DFT results

| Formula | System | Functional | Remark | Result |
|---|---|---|---|---|
| fcc Rh(100) under a thin melt-quenched SiO2 layer deposited with about 4 extra O atoms per nm² | layer of 43 atoms per nm², mean of 2 samples, 116 Å² surface cell | r2SCAN | a learned potential made the layer | mean Rh-O bond length between added atoms and the substrate 2.08 Å; mean Rh-Si bond length between added atoms and the substrate 2.84 Å |
| annealed fcc Rh(110) surface with 16.3 randomly deposited O atoms per nm² | averaged over 2 configurations, surface cell area 123 Å² | r2SCAN | - | mean Rh-O bond length between added atoms and the substrate 2.01 Å |